Computed values

* I-exchanged Ge(111):H (one H per top Ge atom) with 7.2 H per nm² converted to I, periodic surface cell, 1.25 nm² in area: rev-vdW-DF2//r2SCAN+rVV10 (remark: r2SCAN+rVV10 missed its lab check on level shifts) change in vacuum level on surface modification, aligned to the potential in the slab interior 0.66 eV
* originally adsorbate-free bixbyite In2O3(111) following oxygen-to-chlorine exchange (6.8 O removed per nm², 2 Cl added per O removed), periodic surface cell, 1.78 nm² in area: HSE06//r2SCAN+rVV10 (remark: a rebuilt layer, which a real surface needn't reach) change in vacuum level on surface modification, aligned to the potential in the slab interior 1.38 eV